Relaxed structures from a DFT study of a Ge vacancy near the interface of HfO2/SiO2 on Si0.75Ge0.25(001) strained to Si

They can include metastable forms and reference structures, such as a clean host or a free molecule. Learned potentials proposed many of the starting structures, and made any amorphous part.

A periodic cell (Ge21H4Hf33O130Si100, charge -4), relaxed in r2SCAN:
288
Lattice="10.8885 0 0 0 10.8885 0 1.0626 -0.3853 38.1647" pbc="T T T"
O 2.883 2.748 0.028
O 8.348 8.122 0.133
Si 4.072 3.87 0.225
Si 9.505 9.265 0.237
Si 1.606 1.77 0.348
Si 2.02 7.011 0.345
Si 4.09 9.359 0.309
Si 7.233 6.982 0.441
Si 7.545 1.812 0.517
Si 9.229 3.559 0.56
Ge 2.836 0.055 1.535
Si 0.28 8.13 1.536
Si 5.679 2.762 1.617
Si 8.551 0.06 1.671
Si 3.078 5.439 1.694
Ge 5.619 8.187 1.674
Ge 8.32 5.368 1.768
Ge 0.211 2.832 1.886
Si 4.117 1.544 2.935
Si 9.901 6.702 2.971
Si 1.526 9.549 3.004
Ge 7.016 9.653 2.994
Si 4.366 6.781 3.119
Si 9.839 1.3 3.183
Si 6.895 4.093 3.165
Ge 2.056 3.871 3.309
Si 5.509 0.146 4.36
Si 8.363 2.704 4.414
Si 0.367 5.342 4.431
Ge 8.441 8.133 4.373
Si 2.921 8.186 4.362
Si 0.348 0.034 4.547
Si 5.563 5.393 4.586
Si 3.937 3.924 5.527
Si 6.946 1.393 5.737
Si 1.796 1.573 5.657
Si 9.773 9.55 5.744
Si 9.772 4.06 5.782
Si 1.575 6.831 5.758
Si 7.018 6.792 5.789
Si 4.262 9.572 5.763
Ge 5.486 2.765 7.019
Ge 8.343 0.007 7.109
Si 2.901 0.083 7.115
Si 0.265 2.666 7.117
Ge 2.95 5.435 7.113
Si 8.406 5.451 7.142
Si 5.655 8.191 7.135
Ge 11.06 8.146 7.152
Si 4.284 1.362 8.534
Si 9.742 1.372 8.493
Si 1.538 4.1 8.512
Ge 6.945 4.088 8.465
Si 4.31 6.803 8.514
Si 7.003 9.53 8.537
Ge 1.577 9.564 8.515
Si 9.716 6.782 8.574
Si 5.676 0.026 9.905
Si 11.025 -0.014 9.883
Ge 8.327 2.684 9.901
Si 2.942 2.781 9.867
Si 11.091 5.429 9.929
Si 5.632 5.456 9.911
Ge 2.957 8.156 9.932
Si 8.354 8.17 9.922
Si 1.545 1.382 11.105
Si 4.303 4.101 11.33
Si 9.678 4.092 11.251
Si 1.558 6.789 11.311
Si 6.976 6.812 11.268
Si 9.691 9.529 11.334
Si 4.36 9.551 11.266
Si 6.992 1.331 11.376
Ge 2.942 0.092 12.496
Ge 11.044 2.642 12.521
Si 5.649 2.718 12.746
Si 2.972 5.514 12.691
Ge 8.321 5.453 12.677
Ge 5.671 8.176 12.732
Si 11.092 8.163 12.668
Si 8.33 -0.039 12.781
Ge 1.558 4.047 13.872
Si 1.636 9.577 13.878
Si 4.276 1.316 14.062
Si 9.766 1.296 14.055
Si 9.738 6.823 14.06
Si 6.973 4.081 14.157
Si 4.23 6.893 14.182
Ge 7.033 9.502 14.338
Si 2.635 2.483 15.229
Si 10.912 5.185 15.218
Si 0.54 0.154 15.309
Si 8.704 2.941 15.312
Si 3.254 8.756 15.356
Si 5.051 10.402 15.386
Si 5.832 5.739 15.451
Si 8.255 7.805 15.614
O 1.561 1.359 15.745
O 9.809 4.076 15.792
O 7.059 6.73 15.892
H 0.792 5.793 16.325
O 3.067 3.27 16.584
O 8.181 2.16 16.655
O 11.197 10.24 16.732
H 5.284 -0.052 16.796
O 2.483 8.653 16.84
O 5.114 5.401 16.882
O 8.918 8.031 17.108
Si 1.285 9.358 17.71
O 6.486 3.534 18.017
Si 2.601 3.329 18.134
O 10.056 5.862 18.148
Si 7.858 2.68 18.155
O 1.075 3.927 18.239
Si 5.322 4.627 18.281
Si 9.801 7.452 18.352
O 11.228 8.218 18.372
O 9.23 3.424 18.649
O 2.693 1.854 18.751
O 3.837 4.181 18.791
Si 10.51 4.445 18.821
O 1.966 10.239 18.881
O 7.406 1.468 19.1
O 5.964 5.534 19.458
Si 2.117 0.727 19.758
O 9.001 7.669 19.768
O 0.619 1.249 20.127
O 6.694 9.995 20.085
O 9.181 0.209 20.42
Si 7.57 0.464 20.354
O 10.735 4.701 20.383
Si 6.417 5.152 20.978
O 2.988 0.563 21.082
Si 10.358 0.982 21.204
O 7.859 4.499 21.239
Si 9.239 7.937 21.361
Hf 6.031 8.759 21.468
O 5.311 4.128 21.606
O 10.457 8.862 21.635
O 6.416 6.631 21.665
O 7.209 1.085 21.783
O 3.304 5.716 21.865
O 9.987 2.372 22.018
Hf 9.761 4.413 22.026
O 4.163 8.194 22.023
O 9.35 6.542 22.237
O 7.914 8.546 22.187
O 2.866 3.126 22.3
O 1.572 7.635 22.318
Si 3.923 4.315 22.391
O 10.833 0.175 22.525
Si 3.041 7.147 22.541
O 5.469 10.203 22.718
Hf 3.189 1.103 23.067
O 11.312 4.744 23.323
Hf 0.703 9.195 23.26
O 2.565 9.919 23.437
Hf 7.614 6.618 23.497
O 5.092 1.949 23.584
Hf 6.657 0.791 23.678
O 1.441 1.767 23.783
O 6.481 5.01 23.995
Hf 10.385 1.489 24.14
O 8.393 2.003 24.145
O 3.912 4.527 24.056
O 8.865 4.849 24.12
O 3.368 7.18 24.213
O 5.896 7.605 24.171
Hf 4.428 9.188 24.254
Hf 1.904 3.663 24.397
O 11.468 7.795 24.799
Hf 10.479 5.975 24.89
O 8.742 7.451 24.942
O 10.627 10.559 24.931
O 3.706 0.355 25.123
O 6.17 10.124 25.063
Hf 7.47 3.584 25.172
Hf 5.049 5.936 25.151
O 10.968 3.025 25.462
Hf 4.444 2.294 25.628
O 6.561 1.661 25.683
O 1.4 5.467 25.651
O 5.595 4.057 26.142
O 2.64 3.003 26.221
Hf 2.151 7.316 26.173
O 3.696 8.792 26.166
O 6.685 6.324 26.491
O 3.773 6.05 26.692
O 8.542 9.794 26.685
O 9.798 6.01 26.771
Hf 6.716 -0.192 26.905
Hf 8.284 7.624 26.922
O 1.409 0.758 27.032
O 1.26 9.11 27.026
Hf 10.478 10.383 26.964
Hf 3.029 10.529 27.01
O 7.984 3.773 27.06
O 9.88 1.423 27.233
Hf 0.9 2.705 27.355
O 4.683 0.873 27.474
O 6.459 8.842 27.731
Hf 6.481 4.938 28.034
O 1.929 6.911 28.242
O 9.967 7.995 28.15
O 7.223 1.151 28.368
O 10.339 3.919 28.385
Hf 8.829 2.502 28.524
O 2.147 3.861 28.552
O 4.845 3.745 28.665
Hf 3.372 5.481 28.668
O 8.016 6.194 28.697
Hf 9.941 5.875 28.877
O 5.216 6.423 29.023
O 2.766 9.732 28.993
Hf 0.842 8.527 29.124
O 10.606 10.337 29.067
Hf 5.524 1.902 29.293
O 0.907 1.879 29.534
O 7.258 3.497 29.549
Hf 5.744 8.357 29.544
O 5.368 10.504 29.837
O 3.68 1.518 30.039
O 11.033 6.97 30.269
O 9.249 1.895 30.431
Hf 2.337 2.998 30.375
O 7.364 8.233 30.53
O 2.918 5.154 30.578
Hf 10.878 0.508 30.744
Hf 3.558 10.367 30.666
O 9.505 4.677 30.914
O 4.371 8.484 31.059
O 0.957 9.375 31.05
O 5.817 2.514 31.375
Hf 7.889 3.253 31.525
O 1.927 0.868 31.777
O 1.031 3.713 31.821
Si 10.545 4.52 32.126
Si 7.695 8.427 32.095
O 3.479 3.388 32.248
O 7.056 4.94 32.238
Hf 11.155 7.891 32.294
O 9.859 0.101 32.438
O 2.37 7.226 32.443
O 9.16 7.879 32.361
O 7.437 9.971 32.482
Hf 2.488 5.195 32.627
Si 4.819 2.606 32.664
O 7.786 1.724 32.78
O 11.209 5.835 32.783
O 6.495 7.605 32.918
O 3.192 9.845 32.884
O 4.25 1.122 33.039
Si 8.387 0.267 33.082
O 4.718 5.96 33.115
Hf 4.036 7.964 33.126
Si 2.736 0.486 33.158
O 9.746 3.603 33.236
Si 6.367 5.953 33.256
O 5.44 3.314 33.998
O 11.184 8.729 34.098
O 1.913 0.796 34.476
O 2.437 5.2 34.589
O 8.255 0.085 34.705
O 7.185 5.855 34.666
Si 9.972 3.451 34.894
O 3.413 7.608 34.992
O 11.502 2.904 35.211
O 8.778 2.521 35.421
O 9.632 4.928 35.439
O 9.254 7.479 35.405
O 3.482 2.554 35.463
Si 5.111 2.805 35.534
Si 10.756 8.143 35.536
Si 1.95 1.981 35.599
Si 8.481 6.073 35.64
Si 2.44 6.443 35.625
Si 7.805 1.25 35.735
O 6.191 1.569 35.672
O 11.816 6.973 35.876
O 5.45 3.811 36.765
O 10.827 9.204 36.791
O 1.844 1.305 37.057
O 2.831 5.852 37.087
O 7.869 5.999 37.136
O 8.153 0.78 37.225
H 5.788 9.533 37.247
H 10.75 3.627 37.392
O 4.072 7.835 38.007

A periodic cell (Ge21H4Hf33O130Si100, charge -4), relaxed in r2SCAN:
288
Lattice="10.8885 0 0 0 10.8885 0 1.0626 -0.3853 38.1647" pbc="T T T"
O 2.916 2.778 0.062
O 8.301 8.169 0.116
Si 9.471 9.301 0.219
Si 3.998 4.011 0.28
Si 2.082 7.103 0.324
Si 4.038 9.507 0.325
Si 7.165 7.046 0.412
Si 7.448 1.825 0.531
Si 1.556 1.989 0.473
Si 9.13 3.542 0.548
Si 0.258 8.136 1.472
Ge 2.741 0.15 1.598
Si 8.526 0.087 1.649
Si 5.625 2.834 1.638
Ge 8.273 5.416 1.705
Ge 5.559 8.24 1.654
Si 2.86 5.476 1.762
Ge 0.113 3.14 2.026
Si 9.96 6.624 2.894
Si 4.171 1.514 2.983
Si 4.306 6.777 3.041
Si 1.506 9.507 2.985
Ge 7.05 9.617 2.97
Si 9.827 1.351 3.123
Si 6.932 4.092 3.146
Si 0.544 4.946 3.93
Ge 2.672 2.982 4.341
Si 2.91 8.137 4.348
Ge 8.493 8.065 4.298
Si 5.57 0.058 4.351
Si 8.36 2.677 4.417
Si 0.263 -0.031 4.46
Si 5.627 5.463 4.49
Si 1.559 6.593 5.527
Si 9.867 4.049 5.634
Si 6.988 1.321 5.726
Si 4.288 9.498 5.734
Si 9.778 9.464 5.728
Si 1.637 1.351 5.794
Si 4.257 4.052 5.762
Si 7.079 6.781 5.776
Ge 0.231 7.986 7.013
Ge 8.378 -0.064 7.1
Si 2.983 -0.017 7.142
Si 0.216 2.673 7.13
Ge 5.63 2.669 7.113
Si 8.493 5.4 7.062
Ge 2.927 5.45 7.125
Si 5.69 8.148 7.123
Si 9.757 1.307 8.495
Si 1.565 4.053 8.508
Ge 7.059 4.069 8.469
Si 9.758 6.734 8.53
Si 4.343 6.772 8.509
Ge 1.586 9.443 8.45
Si 7.029 9.482 8.535
Si 4.314 1.316 8.559
Si 11.064 -0.094 9.843
Si 5.71 -0.025 9.912
Ge 8.38 2.637 9.916
Si 2.964 2.738 9.871
Si 5.674 5.409 9.888
Si 11.116 5.39 9.913
Ge 2.988 8.116 9.925
Si 8.394 8.116 9.895
Si 1.572 1.312 11.085
Si 9.726 4.048 11.255
Si 4.343 4.058 11.317
Si 1.588 6.744 11.298
Si 7.014 6.764 11.251
Si 4.39 9.505 11.267
Si 9.725 9.476 11.314
Si 7.024 1.288 11.374
Ge 2.972 0.045 12.492
Ge 11.08 2.58 12.508
Si 5.68 2.676 12.739
Ge 8.353 5.405 12.667
Si 3.007 5.473 12.674
Ge 5.703 8.124 12.717
Si 11.121 8.116 12.656
Si 8.366 -0.089 12.763
Ge 1.591 4 13.849
Si 1.659 9.533 13.87
Si 9.788 1.251 14.047
Si 4.304 1.278 14.057
Si 9.767 6.778 14.051
Si 6.998 4.043 14.152
Si 4.253 6.857 14.173
Ge 7.063 9.454 14.316
Si 2.661 2.447 15.22
Si 10.942 5.137 15.199
Si 0.562 0.114 15.297
Si 8.727 2.9 15.303
Si 5.852 5.705 15.442
Si 3.277 8.723 15.351
Si 5.082 10.358 15.366
Si 8.283 7.765 15.601
O 1.586 1.319 15.721
O 9.842 4.029 15.774
O 7.086 6.69 15.876
H 0.827 5.739 16.306
O 3.069 3.24 16.577
O 8.2 2.131 16.65
O 11.22 10.209 16.722
H 5.331 -0.1 16.773
O 2.51 8.633 16.838
O 5.123 5.381 16.871
O 8.939 8.009 17.093
Si 1.306 9.334 17.709
O 6.505 3.528 17.991
Si 7.869 2.665 18.147
Si 2.606 3.307 18.13
O 10.066 5.844 18.133
O 1.085 3.915 18.241
Si 5.334 4.609 18.272
Si 9.816 7.434 18.345
O 11.248 8.191 18.362
O 9.241 3.407 18.64
O 2.683 1.832 18.748
O 3.85 4.153 18.778
Si 10.517 4.431 18.82
O 1.973 10.22 18.884
O 7.399 1.464 19.095
O 5.965 5.515 19.453
Si 2.11 0.711 19.764
O 9.015 7.661 19.758
O 0.607 1.223 20.128
O 6.674 10.001 20.09
O 9.162 0.209 20.428
Si 7.553 0.468 20.359
O 10.728 4.697 20.382
Si 6.404 5.153 20.982
O 2.977 0.564 21.091
Si 10.343 0.98 21.21
O 7.847 4.503 21.249
Si 9.236 7.941 21.354
Hf 6.015 8.768 21.48
O 5.297 4.137 21.614
O 10.452 8.87 21.629
O 6.399 6.637 21.659
O 7.19 1.099 21.783
O 3.294 5.728 21.877
O 9.977 2.378 22.012
Hf 9.752 4.418 22.03
O 4.144 8.209 22.021
O 9.343 6.548 22.234
O 7.907 8.548 22.174
O 2.849 3.14 22.304
O 1.557 7.644 22.328
Si 3.909 4.325 22.402
O 10.805 0.18 22.539
Si 3.028 7.161 22.548
O 5.457 10.216 22.725
Hf 3.168 1.122 23.079
O 11.295 4.754 23.329
Hf 0.687 9.205 23.266
O 2.547 9.932 23.447
Hf 7.603 6.631 23.493
O 5.072 1.965 23.585
Hf 6.638 0.812 23.681
O 1.415 1.784 23.784
O 6.465 5.03 24.005
O 8.374 2.023 24.148
O 3.899 4.538 24.068
O 8.849 4.864 24.123
Hf 10.364 1.502 24.151
O 3.356 7.198 24.219
O 5.883 7.625 24.163
Hf 4.411 9.207 24.263
Hf 1.887 3.674 24.409
O 11.447 7.813 24.806
Hf 10.462 5.99 24.896
O 8.719 7.466 24.944
O 10.606 10.579 24.949
O 3.683 0.379 25.131
O 6.147 10.149 25.07
Hf 7.452 3.604 25.183
Hf 5.033 5.959 25.159
O 10.947 3.039 25.474
Hf 4.42 2.323 25.63
O 6.54 1.687 25.687
O 1.381 5.486 25.658
O 2.617 3.021 26.236
O 5.576 4.084 26.154
Hf 2.131 7.337 26.181
O 3.673 8.815 26.172
O 6.659 6.356 26.503
O 3.752 6.073 26.697
O 8.513 9.817 26.694
O 9.777 6.034 26.777
Hf 6.691 -0.158 26.913
Hf 8.262 7.649 26.925
O 1.24 9.136 27.033
Hf 10.449 10.402 26.983
Hf 3.006 10.555 27.018
O 1.383 0.781 27.052
O 7.96 3.799 27.072
O 9.852 1.444 27.253
Hf 0.875 2.726 27.371
O 4.657 0.899 27.486
O 6.415 8.884 27.738
Hf 6.455 4.964 28.047
O 9.95 8.03 28.145
O 1.905 6.936 28.246
O 7.191 1.178 28.385
O 10.312 3.944 28.398
Hf 8.8 2.527 28.539
O 2.118 3.887 28.565
O 4.818 3.773 28.68
Hf 3.351 5.505 28.676
O 7.998 6.221 28.701
Hf 9.922 5.904 28.882
O 5.19 6.458 29.031
O 2.747 9.761 28.999
Hf 0.828 8.561 29.13
O 10.582 10.364 29.087
Hf 5.49 1.921 29.32
Hf 5.696 8.403 29.548
O 0.882 1.905 29.561
O 7.227 3.522 29.561
O 5.324 10.554 29.868
O 3.638 1.553 30.066
O 11.008 7.011 30.274
O 9.22 1.925 30.446
Hf 2.305 3.04 30.396
O 7.324 8.277 30.521
O 2.886 5.193 30.584
Hf 3.502 10.409 30.692
Hf 10.85 0.541 30.769
O 9.476 4.713 30.926
O 4.325 8.528 31.065
O 0.961 9.418 31.057
O 5.78 2.549 31.403
Hf 7.857 3.29 31.535
O 1.883 0.917 31.844
O 1 3.76 31.837
Si 10.512 4.562 32.143
Si 7.663 8.472 32.086
O 7.017 4.98 32.226
O 3.45 3.437 32.262
O 9.133 7.933 32.347
Hf 11.131 7.931 32.294
O 2.34 7.27 32.445
O 9.824 0.134 32.46
O 7.4 10.014 32.475
Hf 2.458 5.242 32.637
Si 4.786 2.658 32.699
O 7.757 1.767 32.795
O 11.172 5.881 32.795
O 6.465 7.647 32.909
O 3.173 9.898 32.91
Si 8.346 0.305 33.093
O 4.213 1.184 33.098
O 4.687 6.006 33.114
Hf 4.01 8.012 33.123
Si 2.706 0.533 33.219
Si 6.334 5.994 33.246
O 9.715 3.642 33.251
O 5.395 3.383 34.03
O 11.167 8.765 34.096
O 1.919 0.82 34.575
O 2.413 5.254 34.596
O 7.164 5.893 34.647
O 8.189 0.119 34.714
Si 9.941 3.482 34.91
O 3.385 7.672 34.983
O 11.475 2.942 35.22
O 8.755 2.542 35.437
O 9.237 7.511 35.388
O 3.445 2.623 35.519
O 9.597 4.959 35.453
Si 10.737 8.178 35.531
Si 5.073 2.882 35.577
Si 8.453 6.112 35.626
Si 2.429 6.502 35.625
Si 7.755 1.289 35.746
O 6.152 1.643 35.696
Si 1.92 2.042 35.669
O 11.8 7.015 35.889
O 5.41 3.89 36.806
O 10.793 9.249 36.776
O 2.877 5.932 37.071
O 7.817 6.056 37.11
O 8.083 0.793 37.234
O 1.783 1.478 37.182
H 5.776 9.727 37.308
H 10.662 3.557 37.37
O 4.041 7.997 37.956

A periodic cell (Ge21H4Hf33O130Si100, charge -4), relaxed in r2SCAN:
288
Lattice="10.8885 0 0 0 10.8885 0 1.0626 -0.3853 38.1647" pbc="T T T"
O 2.807 2.785 0.056
O 8.285 8.164 0.138
Si 9.426 9.323 0.238
Si 4.018 3.884 0.261
Si 2.017 7.206 0.341
Si 1.564 1.76 0.364
Si 7.152 7.042 0.436
Si 9.024 3.554 0.54
Si 4.022 9.6 0.512
Si 7.316 1.832 0.615
Si 0.211 8.184 1.522
Si 3.033 5.549 1.623
Si 8.438 0.086 1.679
Ge 8.26 5.423 1.738
Ge 5.549 8.237 1.7
Si 5.461 2.763 1.815
Ge 10.921 2.806 1.764
Ge 2.817 0.29 1.859
Si 9.826 6.762 2.943
Ge 1.782 3.989 3.016
Si 1.494 9.53 3.004
Ge 6.901 9.73 3.045
Si 6.899 4.096 3.133
Si 4.337 6.774 3.131
Si 9.781 1.286 3.176
Si 3.674 2.005 3.694
Si 8.34 2.689 4.419
Si 0.294 5.39 4.364
Si 2.913 8.18 4.373
Ge 8.377 8.166 4.351
Si 0.274 -0.046 4.51
Si 5.402 0.243 4.45
Si 5.636 5.416 4.548
Si 4.235 3.806 5.521
Si 1.833 1.379 5.576
Si 9.793 4.037 5.741
Si 1.598 6.765 5.717
Si 6.999 1.323 5.777
Si 7.061 6.776 5.813
Si 4.305 9.514 5.786
Si 9.768 9.474 5.77
Si 0.34 2.638 7.023
Ge 2.967 5.294 7.004
Ge 8.389 -0.059 7.133
Si 2.954 0.001 7.133
Ge 5.629 2.698 7.114
Si 8.458 5.411 7.138
Ge 0.22 8.071 7.141
Si 5.685 8.133 7.153
Si 9.824 1.321 8.448
Si 4.321 1.313 8.546
Si 1.582 4.027 8.482
Ge 7.035 4.068 8.512
Si 4.334 6.691 8.454
Ge 1.597 9.504 8.516
Si 9.756 6.738 8.577
Si 7.031 9.478 8.553
Si 11.066 -0.061 9.88
Si 5.708 -0.026 9.913
Ge 8.416 2.631 9.889
Si 2.977 2.728 9.867
Si 5.662 5.407 9.912
Si 11.138 5.372 9.905
Ge 2.997 8.075 9.889
Si 8.389 8.122 9.926
Si 1.586 1.327 11.107
Si 4.395 9.478 11.247
Si 4.342 4.049 11.328
Si 9.74 4.04 11.251
Si 1.599 6.733 11.292
Si 7.008 6.764 11.266
Si 9.727 9.486 11.33
Si 7.047 1.284 11.358
Ge 2.982 0.023 12.483
Ge 11.091 2.589 12.525
Si 5.697 2.666 12.731
Ge 8.36 5.398 12.662
Si 3.011 5.469 12.682
Ge 5.706 8.127 12.727
Si 11.131 8.112 12.65
Si 8.369 -0.085 12.775
Ge 1.597 4.006 13.868
Si 1.668 9.524 13.87
Si 4.318 1.263 14.045
Si 9.771 6.777 14.043
Si 9.798 1.253 14.053
Si 7.007 4.037 14.149
Si 4.26 6.854 14.177
Ge 7.066 9.458 14.326
Si 2.677 2.438 15.216
Si 10.945 5.145 15.206
Si 0.573 0.109 15.296
Si 8.736 2.901 15.307
Si 5.862 5.7 15.44
Si 3.284 8.716 15.356
Si 5.085 10.356 15.377
Si 8.291 7.764 15.598
O 1.605 1.309 15.717
O 9.844 4.036 15.779
O 7.097 6.685 15.872
H 0.822 5.759 16.312
O 3.093 3.225 16.575
O 8.209 2.128 16.651
O 11.229 10.205 16.721
H 5.326 -0.094 16.783
O 2.516 8.624 16.84
O 5.137 5.375 16.869
O 8.95 8.001 17.089
Si 1.314 9.329 17.71
O 6.514 3.521 17.996
Si 7.88 2.66 18.148
Si 2.621 3.3 18.125
O 10.079 5.838 18.136
O 1.097 3.907 18.23
Si 5.345 4.605 18.271
Si 9.825 7.427 18.344
O 11.255 8.189 18.365
O 9.253 3.401 18.64
O 2.701 1.828 18.747
O 3.86 4.152 18.775
Si 10.532 4.423 18.817
O 1.985 10.216 18.881
O 7.412 1.456 19.093
O 5.978 5.513 19.45
Si 2.124 0.706 19.762
O 9.021 7.655 19.755
O 0.622 1.223 20.123
O 6.691 9.99 20.084
O 9.18 0.201 20.418
Si 7.571 0.457 20.353
O 10.749 4.686 20.378
Si 6.421 5.147 20.977
O 2.991 0.555 21.087
Si 10.358 0.974 21.203
O 7.864 4.497 21.24
Si 9.249 7.934 21.35
Hf 6.031 8.759 21.474
O 5.314 4.129 21.608
O 10.467 8.86 21.623
O 6.415 6.63 21.656
O 7.21 1.085 21.778
O 3.311 5.72 21.871
O 9.99 2.371 22.007
Hf 9.769 4.412 22.025
O 4.16 8.2 22.021
O 9.356 6.54 22.229
O 7.922 8.542 22.172
O 2.866 3.132 22.296
O 1.572 7.635 22.323
Si 3.926 4.317 22.396
O 10.82 0.171 22.53
Si 3.042 7.151 22.545
O 5.473 10.207 22.719
Hf 3.184 1.115 23.075
O 11.312 4.749 23.323
Hf 0.702 9.197 23.26
O 2.561 9.923 23.442
Hf 7.618 6.623 23.49
O 5.09 1.956 23.576
Hf 6.654 0.802 23.675
O 1.429 1.777 23.774
O 6.481 5.021 23.998
Hf 10.379 1.495 24.141
O 8.389 2.016 24.141
O 3.916 4.529 24.062
O 8.865 4.856 24.119
O 3.37 7.188 24.217
O 5.898 7.615 24.16
Hf 4.426 9.197 24.256
Hf 1.904 3.663 24.402
O 11.464 7.803 24.801
Hf 10.48 5.98 24.892
O 8.738 7.459 24.937
O 10.623 10.571 24.937
O 3.698 0.37 25.122
O 6.162 10.139 25.064
Hf 7.468 3.595 25.176
Hf 5.047 5.949 25.154
O 10.963 3.034 25.465
Hf 4.434 2.316 25.618
O 6.557 1.677 25.679
O 1.397 5.477 25.657
O 5.594 4.075 26.147
O 2.634 3.014 26.23
Hf 2.146 7.329 26.18
O 3.688 8.807 26.167
O 6.678 6.346 26.494
O 3.77 6.065 26.698
O 8.533 9.811 26.684
O 9.792 6.027 26.774
Hf 6.708 -0.167 26.904
Hf 8.279 7.643 26.916
O 1.398 0.775 27.039
O 1.251 9.126 27.028
Hf 10.469 10.401 26.97
Hf 3.02 10.549 27.006
O 7.978 3.791 27.065
O 9.869 1.442 27.24
Hf 0.891 2.722 27.362
O 4.675 0.89 27.474
O 6.447 8.866 27.726
Hf 6.473 4.958 28.036
O 9.96 8.015 28.149
O 1.922 6.93 28.248
O 7.212 1.175 28.368
O 10.328 3.94 28.394
Hf 8.82 2.522 28.532
O 2.136 3.878 28.562
O 4.837 3.772 28.668
Hf 3.366 5.498 28.679
O 8.008 6.218 28.701
Hf 9.931 5.896 28.88
O 5.211 6.445 29.03
O 2.748 9.76 28.992
Hf 0.831 8.549 29.128
O 10.592 10.357 29.072
Hf 5.514 1.927 29.295
O 0.882 1.902 29.542
Hf 5.741 8.382 29.538
O 7.246 3.516 29.555
O 5.361 10.537 29.838
O 3.665 1.552 30.037
O 11.018 6.991 30.274
O 9.226 1.909 30.442
Hf 2.312 3.02 30.389
O 7.36 8.286 30.53
O 2.896 5.176 30.587
Hf 3.547 10.403 30.654
Hf 10.857 0.527 30.754
O 9.489 4.688 30.938
O 4.353 8.51 31.035
O 0.931 9.399 31.056
O 5.802 2.537 31.386
Hf 7.873 3.268 31.535
O 1.911 0.904 31.771
O 1.015 3.734 31.847
Si 7.683 8.456 32.1
Si 10.527 4.538 32.154
O 7.032 4.957 32.239
O 3.462 3.417 32.256
Hf 11.138 7.911 32.298
O 2.354 7.252 32.43
O 9.142 7.894 32.367
O 9.844 0.129 32.46
O 7.427 9.992 32.518
Hf 2.473 5.224 32.643
Si 4.803 2.639 32.675
O 7.771 1.747 32.804
O 11.192 5.858 32.801
O 6.472 7.626 32.902
O 3.182 9.881 32.852
Si 8.375 0.293 33.115
Si 2.72 0.517 33.149
O 4.232 1.157 33.053
O 4.696 5.989 33.114
Hf 4.029 8 33.087
O 9.729 3.624 33.269
Si 6.344 5.975 33.251
O 5.406 3.357 34.013
O 11.159 8.755 34.102
O 1.888 0.817 34.463
O 2.434 5.281 34.61
O 8.242 0.113 34.743
O 7.164 5.884 34.66
Si 9.942 3.465 34.927
O 3.398 7.714 34.957
O 11.476 2.916 35.242
O 9.238 7.497 35.409
O 8.744 2.537 35.456
O 3.444 2.584 35.473
Si 5.074 2.824 35.543
O 9.597 4.946 35.469
Si 10.73 8.181 35.543
O 6.141 1.577 35.64
Si 1.924 1.98 35.608
Si 8.451 6.1 35.645
Si 2.449 6.549 35.613
Si 7.753 1.275 35.762
O 11.816 7.038 35.905
O 5.43 3.792 36.799
O 10.762 9.252 36.794
O 1.842 1.262 37.047
O 2.933 6.043 37.073
O 7.808 6.051 37.131
O 8.009 0.836 37.282
H 10.551 3.514 37.346
H 5.734 9.832 37.486
O 3.958 8.153 38.111
